MgCdTe$_{2}$ (#156), (11-20) surface plane, slab thickness = 6.8 Å
functional: HSE06@PBE
electron affinity (EA): 3.04 eV

gamma-tellurium dioxide, (010) surface plane, slab thickness = 5.1 Å
functional: HSE06@PBE
electron affinity (EA): 2.44 eV

SnScSbTe$_{4}$, sheet
functional: DFT-LDA
remark: doubtful
electron affinity (EA): 3.99 eV

zincblende copper(I) bromide, (110) surface plane, slab thickness = 4.0 Å
functional: hybrid DFT (HSE06)
electron affinity (EA): 2.75 eV

GaAlP$_{2}$ (#115), (100) surface plane, slab thickness = 5.8 Å
functional: PBEsol+D3
electron affinity (EA): 5.14 eV

TaSiC$_{2}$ (#186), (10-10) surface plane, slab thickness = 5.5 Å
functional: DFT (PBEsol)
electron affinity (EA): 4.99 eV

3R-MoS2 (R3m), sheet, 1 layer
functional: DFT-LDA
electron affinity (EA): 4.36 eV
measured: MoS2 (P63/mmc): electron affinity = 4 eV

LiBiCl$_{4}$ (#12), sheet, 1 ML
functional: PBE+D3
electron affinity (EA): 4.33 eV